Computed values

Compound, Space group, System, Functional, Remark, Result
Ru, R-3m, "(0001) surface plane, 17.1 Å film", r2SCAN+SOC, doubtful: it includes the strain energy of another functional's geometry, surface energy σ 2.6 J m-2
ScAu, -, "(110) film, about 14 Å thick, with Li for the outermost Sc", HSE, -, electron work function 3.5 eV
V3Mo2Ru, P4/mmm, "(101) surface plane, 11.4 Å film", MACE-MPA-0 (machine-learned potential), -, surface energy σ 3.1 J m-2
GaAlNAs, P2221, "Se substituting for As, 1 in 8", r2SCAN+SOC, -, substitution energy -0.7 eV
Pd8AuSn2, Immm, "(001) surface plane, 17.9 Å film", HSE, -, calculated bandgap energy 0.0 eV
V2Al2B, Amm2, -, PET-MAD-S 1.6 (machine-learned potential), -, Voigt–Reuss–Hill shear modulus 67.10 GPa; E_Hill 171.7 GPa; highest phonon frequency at q = 0 for the cell used in the calculation 603.0 cm⁻¹; Hill-averaged Poisson ratio 0.280; longitudinal acoustic velocity (polycrystalline average) 7.278 km/s; shear sound speed (polycrystalline) 4.026 km/s
Y2ScInN4, Pmm2, -, vdW-DF3-opt2, -, hole effective mass mh* harmonically averaged over directions 0.369 m0
CuGaOS, P21/c, -, HSEsol, -, calculated bandgap energy 1.1 eV